Simulation summary

- AgBr6Li2Y [C2, monoclinic]: HSE06 computed direct gap Eg^dir 4.89 eV